First-principles data

## the second transition state in the aqueous cleavage of the Al-O bond of AlCl2(H2O)-OAl(OH)2(H2O) (a cluster model of Al2O3) by HF with H3O⁺, 3 further explicit waters, etchant at 1 mol/L, its parts already together, a path on which the metal first binds the new group; at this point: Al-O breaks
B3LYP-D4/C-PCM results
aluminum–oxygen separation along the bond to the leaving group: 2.910 Å
imaginary frequency magnitude: 54 cm⁻¹